## one Zr adatom at the triangular-microfaceted B step of the Pt(111) surface
transition-state theory on RPBE with PBEsol's prefactor results
remark: the same calculation in r2SCAN+rVV10 missed its lab check on barriers; the adatom is metastable, as it's lower once it enters or rearranges the surface; the program warned about an electronic state
rate constant k(25 °C) per path for hops along the step's lower edge: 5400 s⁻¹
rate constant k(100 °C) per path for hops along the step's lower edge: 280000 s⁻¹
rate constant k(250 °C) per path for hops along the step's lower edge: 2.6e+07 s⁻¹
rate constant k(400 °C) per path for hops along the step's lower edge: 3.2e+08 s⁻¹

## Sb atom dissolved interstitially in amorphous SiBCN with 8% H content, lowest-energy site per supercell, averaged over supercells
r2SCAN+rVV10 on r2SCAN geometries results
remark: not checked against measurements; the glass is a bond-switching model; the guest binds to a flaw of the glass in some cells; inside a band
(4+/3+) CTL above the VBM: -1.37 eV

## W2C [P-31m], vacancy-mediated Ca diffusion, substitutional on the W site, paired with a W vacancy, chemical potentials limited by the elemental phases or spontaneous vacancy formation, competing compounds neglected
optB86b-vdW on r2SCAN geometries results
remark: the same calculation in r2SCAN missed its lab check; diffusion in real samples may be far faster
activation energy for diffusion including vacancy formation in the tungsten-rich limit: 4.67 eV
activation energy for diffusion including vacancy formation in the carbon-rich limit: 4.59 eV

## the gas-phase dissociation TeCl(NiPr2)⁻ → TeCl⁻ + NiPr2
ωB97M-V//ωB97X-D3(BJ) results
remark: not checked against measurements
dissociation energy D_0: 1.14 eV